{"formula": "MgNi2Bi4", "sg": "Cmcm", "case": "(001) surface, ending in 2 Bi over MgNi2", "xc": "r²SCAN+rVV10", "outer atoms move out from slab middle (Bi) [Å]": 0.02}